DFT results

crystal	space group	theory	result
tetragonal BaMg$_2$AuGe	I4mm, tetragonal	r²SCAN	field gradient Vzz (Ba) 9.97 ×10²¹ V/m²; field gradient's asymmetry (Ba) 0.00; quadrupole coupling size (Ba) 56.9 MHz; highest NQR line (Ba) 28.5 MHz; field gradient Vzz (Mg) -0.46 ×10²¹ V/m²; field gradient's asymmetry (Mg) 0.77
orthorhombic CsAmCdPo$_3$	Cmcm, orthorhombic	r2SCAN+rVV10	field gradient Vzz (Cs) 1.91 ×10²¹ V/m²; field gradient's asymmetry (Cs) 0.20; quadrupole coupling size (Cs) 0.158 MHz; highest NQR line (Cs) 0.034 MHz; field gradient Vzz (Cd) -4.27 ×10²¹ V/m²; field gradient's asymmetry (Cd) 0.36
Cu5Au2Zn	I4/mmm	r²SCAN	states at the Fermi level 0.28 per eV per atom
monoclinic Mg$_4$Au$_2$Ga$_5$	P2/m, monoclinic	r²SCAN	reflectance (450 nm) 75 %; reflectance (550 nm) 77 %; reflectance (633 nm) 80 %; reflectance (650 nm) 81 %